Simulation summary

| compound | symmetry | functional | net magnetic moment [μB/atom] |
|---|---|---|---|
| RbNbO8P2 | P2_1/c | DFT-r2SCAN | 0.0 |